DFT results

Crystal  System  Theory  Remark  Shortest F-Cu distance [Å]  Shortest F-F distance [Å]  Bader charge of the F solute [e]  Expansion normal to the boundary, relative to the clean one [Å]
fcc Cu Σ9 (221)[1-10] symmetrical tilt grain boundary containing F  occupying Cu lattice sites, 5.21 solutes per nm²  DFT (r2SCAN)  the solute changed the boundary's structure  2.06  2.53  -0.75  -0.05